DFT results

PBE+D3(BJ) gives a two-dimensional (2D) nanosheet of As2S3 (P-1) (2L) a cleavage energy of 0.35 J/m^2.
PBEsol predicts that AlZrHf2 (Pmm2) has a DOS within ~0.4 eV of EF of 0.937 states/eV per atom.
LDA predicts that the (001) surface of rock-salt CaSe (Fm-3m) (14.7 Å film) has a calculated smallest direct gap of 2.071 eV. In experiments on bulk CaSe (NaCl structure, Fm-3m), the smallest direct gap is 4.9 eV (2 K, at X).
r²SCAN+D3(BJ) predicts that the (100) Hf4N3 surface (I4/mmm) (11.2 Å thick film) has a surface formation energy of 2.01 J/m^2.
PBEsol gives AlGaIn3PAs4 (Cm) (remark: doubtful: the gap is so narrow that the bands may be inverted) an orientationally averaged effective hole mass (harmonic average) of 0.052 m0.
PBEsol gives the (11-20) In2NSb surface (R3m) (7.8 Å thick film) a surface formation energy of 0.25 J/m^2.
PBE gives the (110) surface of AgCuNiSn (F-43m) (4.4 Å film) a DOS within ~0.2 eV of EF of 0.627 states/eV per atom.
PBE gives the (100) Ga2PAs surface (C2/m) (13.1 Å thick film) a VBM depth below vacuum of 4.47 eV.
LDA gives a sheet of rhombohedral GeSe (R3m) (3 layers) a cleavage energy of 1.01 J/m^2.
PBE+D3 gives the (110) surface of thortveitite-type Mg2As2O7 (C2/m) (5.2 Å film) (remark: doubtful: it includes the strain energy of another functional's geometry) a surface formation energy of 0.88 J/m^2.
HSE06+D3(BJ) predicts that a two-dimensional (2D) nanosheet of InS (P-6m2) (1-layer) has a VBM depth below vacuum of 6.95 eV.
WC predicts that the (010) CuCoGeSi surface (Pmn21) (11.3 Å thick film) (remark: doubtful: it includes the strain energy of another functional's geometry) has a surface formation energy of 1.86 J/m^2.
PBEsol predicts that Sr substituting for Rb in RbLuF4 (R-3m) (1 in 4) (remark: doubtful) has a calculated maximum gap around the Fermi energy of 6.552 eV.
LDA predicts that GaAlAs2 (P1) has a lattice parameter a of 3.962 Å, a lattice parameter b of 6.522 Å and a c of 10.47 Å.
LDA predicts that the (100) surface of Ge3Si2C (Imm2) (3.6 Å film) has a VBM depth below vacuum of 5.20 eV.
MACE-MPA-0+D3(BJ) (machine-learned potential) predicts that SnTiCaSrO6 (Pmmm) has a highest Γ-point phonon frequency of the simulation cell of 806.6 cm⁻¹.
PBE predicts that the (100) Al2Ga3As5 surface (Imm2) (8.1 Å thick film) has an average nearest-neighbor distance of 2.470 Å, a separation of the film's two opposite outermost atomic planes of 6.635 Å and a shortest interatomic distance of 2.449 Å.
HSE03 predicts that a neutral Si vacancy (site 4 of 4) in SiGe (P1) (32-atom cell) has a cell spin magnetic moment of 0.000 Bohr magnetons and a largest local spin magnetic moment μ_spin of 0.000 Bohr magnetons.
PBE+D3(BJ) gives Bi3SbTe6 (Cm) an average volume per atom of 32.9 Å³ per atom.
PBE predicts that HfZrO4 (Pc) has a lattice parameter a of 5.166 Å, a lattice parameter b of 5.217 Å and a c of 5.352 Å.
rigid-ion Morse (force field) gives SnGe2O6 (C2) a bulk modulus B0 of 9 GPa.
WC predicts that a (001) surface slab of ZnLi (thickness: approx. 7 Å) has a vacuum work function of 3.37 eV.
PBE gives Al4TaTi (Amm2) an average volume per atom of 16.0 Å³ per atom.
PBEsol gives ZnBeSeTe (P3m1) a lattice parameter a of 3.959 Å, a c of 6.588 Å, a crystallographic density Dx of 5.216 g/cm^3, an average nearest-neighbor distance of 2.398 Å and an avg. distance from Te to its 4 NNs of 2.515 Å.
PBE predicts that the (100) surface of Sc5InN6 (C2/m) (6.8 Å film) has an average nearest-neighbor distance of 2.229 Å, a separation of the film's two opposite outermost atomic planes of 4.637 Å and a shortest interatomic distance of 2.204 Å.
r²SCAN+rVV10 gives a neutral indium vacancy (V_In) in AlInCdO4 (R3m) (28 atoms per supercell) a cell spin magnetic moment of 3 Bohr magnetons and a largest local spin magnetic moment μ_spin of 0.401 Bohr magnetons.
PBE+D3(BJ) predicts that BiSbTe3 (P2/m) (remark: doubtful: the gap is so narrow that the bands may be crossed or inverted) has a calculated smallest direct gap of 0.127 eV.
HSEsol gives the (100) ZnNaP surface (P4/nmm) (12.0 Å thick film) a calculated band-gap energy of 1.47 eV.
RPBE predicts that the (11-20) surface of HgZnSSe (P3m1) (10.1 Å film) has a calculated smallest direct gap of 1.180 eV.
r²SCAN+D3(BJ) gives Heusler CuAuZn2 (Fm-3m) (remark: doubtful: it includes the strain energy of another functional's geometry) an E_form of -0.14 eV atom⁻¹.
PBEsol gives Fe2PtNi (P4/mmm) a lattice parameter a of 3.636 Å and a c of 3.674 Å.
HSEsol gives Sn3PbO8 (Cmmm) a calculated maximum gap around the Fermi energy of 1.738 eV and a calculated energy gap between occupied and unoccupied states of 1.738 eV.